First-principles data

r²SCAN gives Pd1 Sn3 Sr1(103) surface (space group I4mm, tetragonal) a specific surface energy of 0.68 J/m².
r²SCAN gives C2 Si1 V4(001) surface (space group Cmcm, orthorhombic) a specific surface energy of 2.61 J/m².
r2SCAN+rVV10 gives the (1-10) surface of RhCd8In15Ge8As32 (space group P1) a specific surface energy of 0.69 J/m².
r²SCAN gives FeSi-type ruthenium monosilicide(100) surface a specific surface energy of 2.27 J/m².